Simulation summary

Crystal	Functional	Remark	Segregation energy from the same defect in bulk RuAl (negative if bound) [eV]
Ru self-interstitial migration along the CsCl-type RuAl Σ3[1-10](111) STGB	RPBE	not checked against measurements	-3.92